Computed values

platinum tribromide (PtBr3) (space group R-3) | r2SCAN+rVV10 shifted to the HSE06 gap | refractive index for 589 nm light polarised normal to the c axis: 3.63 | c-axis refractive index at 589 nm: 4.12
CdAgNaCl4 (space group Imma) | r2SCAN+rVV10 shifted to the HSE06 gap | real part of the refractive index for E ∥ a at 589 nm: 1.80 | real part of the refractive index for E ∥ b at 589 nm: 1.80 | c-axis refractive index at 589 nm: 1.82
InLiAs (space group P-3m1) | r2SCAN shifted to the HSE06 gap | refractive index for 589 nm light polarised normal to the c axis: 3.81 | c-axis refractive index at 589 nm: 3.89
BaCaPI (space group R3m) | r2SCAN+rVV10 shifted to the HSE06 gap | refractive index for 589 nm light polarised normal to the c axis: 2.68 | c-axis refractive index at 589 nm: 2.63
Ti2NiCaO6 (space group C2/c) | r2SCAN+U shifted to the HSE06 gap | refractive index n for 589 nm light polarised normal to (001): 2.03 | real part of the refractive index for E ∥ b at 589 nm: 2.11 | real part of the refractive index for E ∥ a at 589 nm: 2.13
K2Cr2SnS6 (space group C2/m) | r2SCAN shifted to the HSE06 gap | refractive index n for 589 nm light polarised normal to (001): 2.37 | real part of the refractive index for E ∥ b at 589 nm: 2.80 | real part of the refractive index for E ∥ a at 589 nm: 2.80
Ca2PuO5 (space group C2/c) | r2SCAN shifted to the HSE06 gap | c-axis refractive index at 589 nm: 1.94 | index of refraction for 589 nm light polarized perpendicular to the bc-plane: 2.06 | real part of the refractive index for E ∥ b at 589 nm: 2.07
AgIrTe2 (space group R-3m) | r2SCAN+rVV10 shifted to the HSE06 gap | refractive index for 589 nm light polarised normal to the c axis: 4.10 | c-axis refractive index at 589 nm: 3.76
TiAg4Te4 (space group I-42m) | r2SCAN+rVV10 shifted to the HSE06 gap | refractive index for 589 nm light polarised normal to the c axis: 4.31 | c-axis refractive index at 589 nm: 4.46
BiMg2Rb2Sb (space group P4mm) | r2SCAN shifted to the HSE06 gap with spin–orbit coupling | refractive index for 589 nm light polarised normal to the c axis: 3.59 | c-axis refractive index at 589 nm: 3.36
RuPd2F8 (space group C2/m) | r2SCAN shifted to the HSE06 gap | 589 nm refractive index along an indicatrix axis inclined at 26° to a: 2.01 | refractive index at 589 nm at 21° to the c axis: 2.16 | real part of the refractive index for E ∥ b at 589 nm: 2.29
CuCrO2 (space group R-3m) | r2SCAN+U shifted to the HSE06 gap | refractive index for 589 nm light polarised normal to the c axis: 2.61 | c-axis refractive index at 589 nm: 2.36
VMnRb2S4 (space group Fddd) | r2SCAN+rVV10 shifted to the HSE06 gap | real part of the refractive index for E ∥ a at 589 nm: 3.87 | real part of the refractive index for E ∥ b at 589 nm: 2.20 | c-axis refractive index at 589 nm: 2.19
Sn2SCl2 (space group P21/m) | r2SCAN+rVV10 shifted to the HSE06 gap | 589 nm refractive index along an indicatrix axis inclined at 16° to a: 2.54 | refractive index at 589 nm at 40° to the c axis: 2.69 | real part of the refractive index for E ∥ b at 589 nm: 2.71
KNp(SO4)2 (space group P-1) | r2SCAN shifted to the HSE06 gap | refractive index at 589 nm in a direction 21° from the b axis: 1.67 | 589 nm refractive index along an indicatrix axis inclined at 25° to a: 1.70 | refractive index at 589 nm at 30° to the c axis: 1.70
AuK2H3 (space group C2/c) | r2SCAN shifted to the HSE06 gap | 589 nm index of refraction with vibration direction approximately normal to (100): 1.96 | refractive index at 589 nm at 5° to the c axis: 2.11 | real part of the refractive index for E ∥ b at 589 nm: 2.28
InScZnSe3 (space group Cmcm) | r2SCAN+rVV10 shifted to the HSE06 gap | real part of the refractive index for E ∥ a at 589 nm: 3.37 | real part of the refractive index for E ∥ b at 589 nm: 3.48 | c-axis refractive index at 589 nm: 3.44
SnPb2CaBr8 (space group P2/m) | r2SCAN shifted to the HSE06 gap with spin–orbit coupling | refractive index at 589 nm at 40° to the c axis: 2.31 | real part of the refractive index for E ∥ b at 589 nm: 2.32 | 589 nm refractive index along an indicatrix axis inclined at 40° to a: 2.36
SrSbO3 (space group P2_1/c) | r2SCAN shifted to the HSE06 gap | refractive index (589 nm, nearly ⊥ ab plane): 2.43 | real part of the refractive index for E ∥ b at 589 nm: 2.45 | 589 nm refractive index along an indicatrix axis inclined at 7° to a: 2.46
SnCs2I2Br4 (space group I4/mmm) | r2SCAN+rVV10 shifted to the HSE06 gap | refractive index for 589 nm light polarised normal to the c axis: 2.11 | c-axis refractive index at 589 nm: 2.38
Er2K3SbTe6 (space group C2/m) | r2SCAN+rVV10 shifted to the HSE06 gap | refractive index n for 589 nm light polarised normal to (001): 2.89 | real part of the refractive index for E ∥ b at 589 nm: 3.45 | real part of the refractive index for E ∥ a at 589 nm: 3.45
C5H10ClNO (space group P2_12_12_1) | r2SCAN+rVV10 shifted to the HSE06 gap | real part of the refractive index for E ∥ a at 589 nm: 1.59 | real part of the refractive index for E ∥ b at 589 nm: 1.73 | c-axis refractive index at 589 nm: 1.57
CsTl3In2Cl6 (space group C2/m) | r2SCAN+rVV10 shifted to the HSE06 gap | refractive index (589 nm, nearly ⊥ ab plane): 2.27 | real part of the refractive index for E ∥ b at 589 nm: 2.32 | 589 nm refractive index along an indicatrix axis inclined at 6° to a: 2.32
Ag10Ge3S11 (space group P-1) | r2SCAN shifted to the HSE06 gap | 589 nm refractive index along an indicatrix axis inclined at 35° to a: 2.81 | refractive index at 589 nm at 46° to the c axis: 2.84 | refractive index at 589 nm in a direction 48° from the b axis: 2.86